First-principles data

compound & space group & experiment & method & result \\
\hline
Ba2ZnS3 & Pnma & - & Boltzmann equation in r2SCAN+rVV10 & r2SCAN BTE coherent share of κ$_{lat}$ at 300 K 7.10 %; κ$_{ph}$ anisotropy ratio (max/min, 300 K, r2SCAN-BTE) 1.35; minimum over directions of the lattice thermal conductivity κ$_{l}$ at 300 K from r2SCAN Boltzmann transport 1.90 W/mK; mean ratio of phonon line width to phonon frequency at 300 K (DFT-BTE, r2SCAN) 2.03 %; direction-averaged lattice contribution to the thermal conductivity at 300 K from Boltzmann transport theory at the r2SCAN level 2.21 W/mK \\
hexagonal strontium copper arsenide SrCuAs & P6$_{3}$/mmc & - & Boltzmann equation in r2SCAN & r2SCAN BTE coherent share of κ$_{lat}$ at 300 K 1.79 %; κ$_{ph}$ anisotropy ratio (max/min, 300 K, r2SCAN-BTE) 1.44; minimum over directions of the lattice thermal conductivity κ$_{l}$ at 300 K from r2SCAN Boltzmann transport 4.20 W/mK; mean ratio of phonon line width to phonon frequency at 300 K (DFT-BTE, r2SCAN) 1.40 %; direction-averaged lattice contribution to the thermal conductivity at 300 K from Boltzmann transport theory at the r2SCAN level 5.44 W/mK \\
TlSe-type InSe$_{2}$Tl & - & - & Boltzmann equation in r2SCAN+rVV10 & r2SCAN BTE coherent share of κ$_{lat}$ at 300 K 11.00 %; κ$_{ph}$ anisotropy ratio (max/min, 300 K, r2SCAN-BTE) 3.75; minimum over directions of the lattice thermal conductivity κ$_{l}$ at 300 K from r2SCAN Boltzmann transport 0.40 W/mK; mean ratio of phonon line width to phonon frequency at 300 K (DFT-BTE, r2SCAN) 6.00 %; direction-averaged lattice contribution to the thermal conductivity at 300 K from Boltzmann transport theory at the r2SCAN level 0.76 W/mK \\
geikielite (MgO$_{3}$Ti) & R$\bar{3}$ & thermal conductivity = 6.7 W/(m K) (ceramic, 298 K, 1.7% porosity) & Boltzmann equation in r2SCAN & r2SCAN BTE coherent share of κ$_{lat}$ at 300 K 5.00 %; κ$_{ph}$ anisotropy ratio (max/min, 300 K, r2SCAN-BTE) 1.08; minimum over directions of the lattice thermal conductivity κ$_{l}$ at 300 K from r2SCAN Boltzmann transport 11.35 W/mK; mean ratio of phonon line width to phonon frequency at 300 K (DFT-BTE, r2SCAN) 1.80 %; avg. lattice thermal conductivity (LTC) at 300 K with the r2SCAN meta-GGA 12.0 W/mK \\
tetragonal Al$_{4}$GeSb$_{2}$Te & I$\bar{4}$2m & - & Boltzmann equation in r2SCAN+rVV10 & r2SCAN BTE coherent share of κ$_{lat}$ at 300 K 0.33 %; κ$_{ph}$ anisotropy ratio (max/min, 300 K, r2SCAN-BTE) 1.06; minimum over directions of the lattice thermal conductivity κ$_{l}$ at 300 K from r2SCAN Boltzmann transport 27.08 W/mK; mean ratio of phonon line width to phonon frequency at 300 K (DFT-BTE, r2SCAN) 0.49 %; mean phonon thermal conductivity κ$_{ph}$ at 300 K calculated using r2SCAN with van der Waals corrections 28.24 W/mK \\
alpha-quartz SiO2 & P3221 & thermal conductivity = 9 W/(m K) (quartz) & Boltzmann equation in r2SCAN & r2SCAN BTE coherent share of κ$_{lat}$ at 300 K 6.00 %; κ$_{ph}$ anisotropy ratio (max/min, 300 K, r2SCAN-BTE) 1.77; minimum over directions of the lattice thermal conductivity κ$_{l}$ at 300 K from r2SCAN Boltzmann transport 4.76 W/mK; mean ratio of phonon line width to phonon frequency at 300 K (DFT-BTE, r2SCAN) 1.80 %; avg. lattice thermal conductivity (LTC) at 300 K with the r2SCAN meta-GGA 5.98 W/mK \\
Bi2OSe2 & P4/nmm & - & Boltzmann equation in r2SCAN+rVV10 & r2SCAN BTE coherent share of κ$_{lat}$ at 300 K 10.44 %; r2SCAN+vdW average phonon linewidth-to-frequency ratio at 300 K 5.7 %; direction-averaged lattice contribution to the thermal conductivity at 300 K from Boltzmann transport theory at the r2SCAN level 1.84 W/mK \\
tetragonal cesium actinium niobium oxide CsAcNb$_{2}$O$_{7}$ & P4/mmm & - & Boltzmann equation in r2SCAN & r2SCAN BTE coherent share of κ$_{lat}$ at 300 K 13.78 %; ratio of the largest to the smallest principal lattice thermal conductivity at 300 K calculated with r2SCAN 4.34; lattice thermal conductivity along the least conductive direction at 300 K (r2SCAN) 0.91 W/mK; average frequency-normalised phonon broadening at 300 K at the r2SCAN level 4.9 %; direction-averaged lattice contribution to the thermal conductivity at 300 K from Boltzmann transport theory at the r2SCAN level 2.94 W/mK \\
orthorhombic indium selenide In$_{4}$Se$_{3}$ & Pnnm & thermal conductivity = 1 W/(m K) (polycrystal, 298 K, spark plasma sintered, micron-sized grains) & Boltzmann equation in r2SCAN+rVV10 & r2SCAN BTE coherent share of κ$_{lat}$ at 300 K 16.34 %; κ$_{ph}$ anisotropy ratio (max/min, 300 K, r2SCAN-BTE) 2.13; minimum over directions of the lattice thermal conductivity κ$_{l}$ at 300 K from r2SCAN Boltzmann transport 0.56 W/mK; mean ratio of phonon line width to phonon frequency at 300 K (DFT-BTE, r2SCAN) 3.65 %; direction-averaged lattice contribution to the thermal conductivity at 300 K from Boltzmann transport theory at the r2SCAN level 0.80 W/mK; mean phonon thermal conductivity κ$_{ph}$ at 300 K and 20 nm grain size calculated using r2SCAN with van der Waals corrections 0.454 W/mK \\
rhombohedral magnesium iron palladium oxide MgFe$_{2}$PdO$_{6}$ & R3 & - & Boltzmann equation in r2SCAN & r2SCAN BTE coherent share of κ$_{lat}$ at 300 K 2.81 %; average frequency-normalised phonon broadening at 300 K at the r2SCAN level 1.6 % \\
Cd2Sn2Sb3As & C2 & - & Boltzmann equation in r2SCAN+rVV10 & r2SCAN BTE coherent share of κ$_{lat}$ at 300 K 1.71 %; r2SCAN+vdW average phonon linewidth-to-frequency ratio at 300 K 2.0 % \\
orthorhombic scandium aluminum nitride ScAlN$_{2}$ & Pna2$_{1}$ & - & Boltzmann equation in r2SCAN & r2SCAN BTE coherent share of κ$_{lat}$ at 300 K 1.00 %; κ$_{ph}$ anisotropy ratio (max/min, 300 K, r2SCAN-BTE) 1.19; minimum over directions of the lattice thermal conductivity κ$_{l}$ at 300 K from r2SCAN Boltzmann transport 36.26 W/mK; average frequency-normalised phonon broadening at 300 K at the r2SCAN level 0.5 %; direction-averaged lattice contribution to the thermal conductivity at 300 K from Boltzmann transport theory at the r2SCAN level 38.97 W/mK \\
LaLuO3 & Pnma & - & Boltzmann equation in r2SCAN & r2SCAN BTE coherent share of κ$_{lat}$ at 300 K 16.13 %; κ$_{ph}$ anisotropy ratio (max/min, 300 K, r2SCAN-BTE) 1.05; minimum over directions of the lattice thermal conductivity κ$_{l}$ at 300 K from r2SCAN Boltzmann transport 2.79 W/mK; mean ratio of phonon line width to phonon frequency at 300 K (DFT-BTE, r2SCAN) 4.11 %; avg. lattice thermal conductivity (LTC) at 300 K with the r2SCAN meta-GGA 2.86 W/mK \\
orthorhombic Cu$_{2}$MgS$_{4}$Si & Pmn2$_{1}$ & - & Boltzmann equation in r2SCAN+rVV10 & r2SCAN BTE coherent share of κ$_{lat}$ at 300 K 3.47 %; κ$_{ph}$ anisotropy ratio (max/min, 300 K, r2SCAN-BTE) 1.31; minimum over directions of the lattice thermal conductivity κ$_{l}$ at 300 K from r2SCAN Boltzmann transport 4.19 W/mK; mean ratio of phonon line width to phonon frequency at 300 K (DFT-BTE, r2SCAN) 2.52 %; direction-averaged lattice contribution to the thermal conductivity at 300 K from Boltzmann transport theory at the r2SCAN level 4.95 W/mK \\
monoclinic copper magnesium indium telluride CuMgInTe$_{3}$ & Cm & - & Boltzmann equation in r2SCAN+rVV10 & r2SCAN BTE coherent share of κ$_{lat}$ at 300 K 0.69 %; κ$_{ph}$ anisotropy ratio (max/min, 300 K, r2SCAN-BTE) 1.31; minimum over directions of the lattice thermal conductivity κ$_{l}$ at 300 K from r2SCAN Boltzmann transport 5.50 W/mK; mean ratio of phonon line width to phonon frequency at 300 K (DFT-BTE, r2SCAN) 1.36 %; mean phonon thermal conductivity κ$_{ph}$ at 300 K calculated using r2SCAN with van der Waals corrections 6.19 W/mK \\
cubic GeSi$_{7}$ & P$\bar{4}$3m & - & Boltzmann equation in r2SCAN & r2SCAN BTE coherent share of κ$_{lat}$ at 300 K 0.37 %; κ$_{ph}$ anisotropy ratio (max/min, 300 K, r2SCAN-BTE) 1.00; minimum over directions of the lattice thermal conductivity κ$_{l}$ at 300 K from r2SCAN Boltzmann transport 68.61 W/mK; mean ratio of phonon line width to phonon frequency at 300 K (DFT-BTE, r2SCAN) 0.30 %; direction-averaged lattice contribution to the thermal conductivity at 300 K from Boltzmann transport theory at the r2SCAN level 68.61 W/mK \\